Computed values

Crystal  System  Functional  Remark  Result
amorphous In-Ga oxide (In:Ga = 2:1)  O atom (bonded to 2 In and 2 Ga; 3.15 Å from the defect) at an O vacancy holding one H (charge +1; as H on metal; the missing O was bonded to 4 In; nearest metals In at 2.1 Å, In at 2.1 Å, In at 2.4 Å, In at 2.5 Å and Ga at 3.4 Å)  HSE06 on r2SCAN geometries  such values missed their lab check; a learned potential made the glass  nuclear quadrupole coupling constant C_Q of ¹⁷O 2.13 MHz
amorphous In-Ga-Zn-O (In:Ga:Zn = 3:1:1)  O atom (bonded to 3 In and 1 Zn; to 3 In without the defect; 3.10 Å from the defect) at an O vacancy holding one H (charge -1; as H on metal; the missing O was bonded to 4 In; nearest metals In at 2.1 Å, In at 2.1 Å, In at 2.5 Å, In at 2.6 Å and In at 2.8 Å)  DFT-r2SCAN  such values missed their lab check; a learned potential made the glass; it may ionize in a larger cell; metals trap two of the electrons, and in HSE06 such forms are almost never as stable as charge +1  nuclear quadrupole coupling constant C_Q of ¹⁷O 4.41 MHz; asymmetry parameter η of the electric field gradient tensor 0.77
amorphous oxide of Ga and Zn in the atomic ratio 5:1  O atom (bonded to 3 Ga; 2.84 Å from the defect) at interstitial H (charge +1; as a hydroxyl; nearest metals Ga at 2.3 Å, Ga at 2.4 Å, Ga at 2.5 Å, Ga at 2.6 Å and Ga at 3.4 Å)  LAK on r2SCAN geometries  such values missed their lab check; a learned potential made the glass; includes a lasting rearrangement of the glass  nuclear quadrupole coupling constant C_Q of ¹⁷O 5.52 MHz
amorphous oxide of In and Zn in the atomic ratio 1:1  O atom (bonded to 4 In; 3.56 Å from the defect) at an O vacancy (charge +2; the missing O was bonded to 2 In and 2 Zn; nearest metals Zn at 2.1 Å, In at 2.3 Å, Zn at 2.5 Å, In at 3.0 Å and In at 3.6 Å)  HSE06 on r2SCAN geometries  such values missed their lab check; a learned potential made the glass; includes a lasting rearrangement of the glass  nuclear quadrupole coupling constant C_Q of ¹⁷O 2.42 MHz
amorphous oxide of Ga and Zn in the atomic ratio 1:5  O atom (bonded to 4 Zn; 3.32 Å from the defect) at an O vacancy (charge +2; the missing O was bonded to 5 Zn; nearest metals Zn at 2.3 Å, Zn at 2.3 Å, Zn at 2.4 Å, Zn at 2.6 Å and Zn at 2.7 Å)  HSE06 on r2SCAN geometries  such values missed their lab check; a learned potential made the glass; includes a lasting rearrangement of the glass  nuclear quadrupole coupling constant C_Q of ¹⁷O 3.37 MHz
amorphous In-Ga-Zn-O (In:Ga:Zn = 1:1:2)  O atom (bonded to 4 Zn at 1.90 to 2.07 Å), pristine structure from quench run 8  HSE06 on r2SCAN geometries  such values missed their lab check; a learned potential made the glass  nuclear quadrupole coupling constant C_Q of ¹⁷O 2.42 MHz
amorphous In-Ga-Zn-O (In:Ga:Zn = 1:3:2)  O atom (bonded to 2 Ga and 1 Zn; 2.77 Å from the defect) at an O vacancy holding one H (charge -1; as H on metal; the missing O was bonded to 2 Ga and 1 Zn; nearest metals Ga at 1.5 Å, Ga at 1.6 Å, Zn at 2.0 Å, Ga at 3.5 Å and Zn at 3.5 Å)  DFT-r2SCAN  such values missed their lab check; a learned potential made the glass; metals trap two of the electrons, and in HSE06 such forms are almost never as stable as charge +1  nuclear quadrupole coupling constant C_Q of ¹⁷O 4.36 MHz; asymmetry parameter η of the electric field gradient tensor 0.46
amorphous In-Ga-Zn-O (In:Ga:Zn = 3:2:1)  O atom (bonded to 3 In and 1 Zn at 2.04 to 2.26 Å), pristine structure from quench run 6  HSE06 on r2SCAN geometries  such values missed their lab check; a learned potential made the glass; the sign means little, as η is near 1  nuclear quadrupole coupling constant C_Q of ¹⁷O -2.00 MHz
low-density non-crystalline InGaZnO4 (mass density 5.53 g/cm³)  O atom (bonded to 3 In and 1 Zn; 3.81 Å from the defect) at an O vacancy with one H 2.5 Å away (charge -1; as H on metal; the missing O was bonded to 4 In; the metals nearest to the vacant site are In at 1.9 Å, In at 2.0 Å, In at 2.5 Å, In at 2.7 Å and Ga at 3.6 Å)  DFT-r2SCAN  such values missed their lab check; a learned potential made the glass; metals trap two of the electrons, and in HSE06 such forms are almost never as stable as charge +1; includes a lasting rearrangement of the glass  nuclear quadrupole coupling constant C_Q of ¹⁷O 1.05 MHz; asymmetry parameter η of the electric field gradient tensor 0.46
amorphous In-Ga-Zn-O (In:Ga:Zn = 4:2:3)  O atom (bonded to 2 In and 2 Zn; 3.19 Å from the defect) at an O vacancy (charge 0; the missing O was bonded to 1 In, 1 Ga and 1 Zn; nearest metals Ga at 1.7 Å, Zn at 1.9 Å, In at 2.4 Å, Zn at 3.0 Å and Zn at 3.5 Å)  DFT-r2SCAN  such values missed their lab check; a learned potential made the glass  nuclear quadrupole coupling constant C_Q of ¹⁷O -2.52 MHz; asymmetry parameter η of the electric field gradient tensor 0.15
amorphous In-Zn oxide (In:Zn = 2:1)  O atom (bonded to 4 In; 2.81 Å from the defect) at an O vacancy (charge 0; the missing O was bonded to 3 In; nearest metals In at 1.3 Å, In at 1.7 Å, In at 3.4 Å, Zn at 3.5 Å and In at 3.5 Å)  LAK on r2SCAN geometries  such values missed their lab check; a learned potential made the glass; the structure isn't a minimum in HSE06; it may ionize in a larger cell; includes a lasting rearrangement of the glass  nuclear quadrupole coupling constant C_Q of ¹⁷O 2.76 MHz
amorphous oxide of In and Ga in the atomic ratio 1:2  O atom (bonded to 1 In and 2 Ga; 3.69 Å from the defect) at an O vacancy (charge 0; the missing O was bonded to 3 Ga; nearest metals Ga at 1.6 Å, Ga at 1.7 Å, Ga at 2.3 Å, Ga at 2.9 Å and Ga at 3.1 Å)  DFT-r2SCAN  such values missed their lab check; a learned potential made the glass; the sign means little, as η is near 1  nuclear quadrupole coupling constant C_Q of ¹⁷O 4.64 MHz; asymmetry parameter η of the electric field gradient tensor 0.94
amorphous In-Ga-Zn oxide (In:Ga:Zn = 1:3:6)  O atom (bonded to 1 In, 2 Ga and 1 Zn; 3.42 Å from the defect) at an O vacancy holding two H (charge +2; as one H on metal and a hydroxyl; the missing O was bonded to 3 In and 1 Zn; nearest metals In at 2.2 Å, In at 2.4 Å, Zn at 2.5 Å, In at 3.1 Å and In at 3.2 Å)  DFT-r2SCAN  such values missed their lab check; a learned potential made the glass  nuclear quadrupole coupling constant C_Q of ¹⁷O -1.68 MHz; asymmetry parameter η of the electric field gradient tensor 0.85
amorphous In-Ga-Zn oxide (In:Ga:Zn = 2:3:1)  O atom (bonded to 1 In and 2 Ga; 3.24 Å from the defect) at an O vacancy (charge 0; the missing O was bonded to 1 In, 1 Ga and 1 Zn; nearest metals In at 1.8 Å, Ga at 2.0 Å, Zn at 2.2 Å, In at 3.3 Å and In at 3.5 Å)  LAK on r2SCAN geometries  such values missed their lab check; a learned potential made the glass; includes a lasting rearrangement of the glass  nuclear quadrupole coupling constant C_Q of ¹⁷O 4.87 MHz
amorphous In-Zn oxide (In:Zn = 5:1)  O atom (bonded to 3 In and 1 Zn at 2.05 to 2.28 Å), defect-free, quenched sample 6  DFT-r2SCAN  such values missed their lab check; a learned potential made the glass  nuclear quadrupole coupling constant C_Q of ¹⁷O 2.48 MHz; asymmetry parameter η of the electric field gradient tensor 0.55
amorphous In-Ga-Zn-O (In:Ga:Zn = 5:1:3)  O atom (bonded to 3 In; 3.08 Å from the defect) at an O vacancy holding two H (charge +2; as one H on metal and a hydroxyl; the missing O was bonded to 2 In and 2 Zn; nearest metals In at 1.9 Å, Zn at 2.1 Å, Zn at 2.2 Å, In at 2.6 Å and Zn at 3.7 Å)  DFT-r2SCAN  such values missed their lab check; a learned potential made the glass  nuclear quadrupole coupling constant C_Q of ¹⁷O 5.14 MHz; asymmetry parameter η of the electric field gradient tensor 0.30